First-principles data

1. In3AsSb2 (P3m1), neutral antimony on the indium site (next to 4 Sb), 24-atom cell, μi = μi(pure element): DFT (PBEsol) defect formation enthalpy ΔHf 1.36 eV
2. SnGeNBr, ultrathin sheet: SevenNet-0 (machine-learned potential) (remark: doubtful: it relaxed to a cell whose proportions differ from the given one's by over 8%) mixing energy relative to isostructural Sn2NBr and Ge2NBr sheets 31.99 meV/atom
3. Ti4CN3 (R-3m), (11-20) surface, 4.5 Å thick film: PET-OMAD-S (machine-learned potential) surface energy per unit area 3.43 J m⁻²
4. HfZrSi2O8 (I-4m2), Al substituting for Si (site 1 of 2), 12.5% Al: DFT (PBEsol) (remark: doubtful: the moment doesn't fit the electron count, so bands are partly filled on this k-mesh) total spin moment ms of the cell 0.751 Bohr magnetons, largest atomic spin magnetic moment 0.051 Bohr magnetons
5. theta-Al2O3, (001) surface, 10.9 Å thick film: DFT (PBEsol) mean nearest-neighbor separation 1.768 Å, z_max − z_min of the slab's atomic positions 9.914 Å, shortest interatomic distance 1.710 Å
6. CaPd2Ge2 (I4/mmm): DFT (PBE) ΔHf -0.70 eV atom⁻¹
7. WS2 (P6_3/mmc), ultrathin sheet, 3 layers thick: PBE+D3(BJ) electron band mass 0.56 mₑ
8. InGa2Al4PAs6 (Cm): DFT (PBE) orientationally averaged effective hole mass (harmonic average) 0.175 mₑ, enthalpy of mixing ΔH_mix from the Cm end members Ga3Al4PAs6 and In3Al4PAs6 4.240 meV/atom
9. Mg3P2 (Pn-3m): DFT (PBEsol) (remark: doubtful) ε∞ (isotropic average) 8.206, long-wavelength index of refraction (isotropic average) 2.865
10. NiAs-type CrTe, (11-20) surface, 4.0 Å thick film: r2SCAN meta-GGA electron work function 4.33 eV
11. ordered Ta0.5Nb0.5C (P4/mmm), titanium-for-niobium substitution, 1 out of 8: DFT (PBEsol) D(E) averaged from about 0.4 eV below to about 0.4 eV above EF 0.339 states/eV per atom
12. TiMoS2Se2 (P3m1), neutral molybdenum vacancy defect, 24-atom cell, μi = μi(pure element): DFT-LDA (remark: doubtful: it includes the strain energy of another functional's geometry) defect formation enthalpy ΔHf 5.52 eV